Calculated properties

We ran ωB97M-V//ωB97X-D3(BJ) on the gas-phase dissociation GaMe2(iBu)⁺ → GaMe2 + iBu⁺ (rearranged) (remark: not checked against measurements) and found that its fragmentation energy at 0 K is 1.43 eV. When loss of neutral NH3 from gas-phase Au(NH3)⁺ to give Au⁺ is calculated with ωB97M-V//ωB97X-D3(BJ) (remark: not checked against measurements), the fragmentation energy at 0 K is 2.76 eV.